Mn₃Ir intermetallic in P6₃/mmc by r2SCAN meta-GGA → ΔHf -0.3 eV per atom